Computed values

Calculations on Ga2 Te6 Zn3 (space group C2) with r2SCAN+rVV10 yield a Bader volume averaged over Zn sites of 17.0 Å3, a Bader volume averaged over Ga sites of 18.1 Å3 and a Bader volume averaged over Te sites of 39.3 Å3.